Calculated properties

| Compound | Space group | Case | Method | Result |
|---|---|---|---|---|
| CaS$_{3}$O$_{10}$ | P2$_{1}$/c | electrons in the conduction band | HSE06 + SOC | Seebeck coefficient at 600 K (doping 1e+21 per cm³) -31 μV/K |
| covellite copper(II) sulfide | - | electrons in the conduction band | HSE06 + SOC | Seebeck coefficient at 600 K (doping 1e+20 per cm³) 9 μV/K |